DFT results

bare NiSi(010), in the setting Pnma, whose b is the shortest axis versus amorphous SiO2 with 4.1 OH per nm², initial uptake of HfCl4 with no inhibitor, precursor partial pressure 10 Pa by transition-state theory on rev-vdW-DF2//r²SCAN+rVV10 (no better than guessing on published processes) (remark: this method missed its lab check on sticking probabilities; first steps on ideal surfaces, not a film's selectivity; one patch of a glass that a learned potential made; the slab has a lower form; this approach missed its lab check on selectivity; uptake on NiSi(010) may be too high) → log₁₀ of the uptake-rate ratio of NiSi(010) to SiO2 at 150 °C 0.1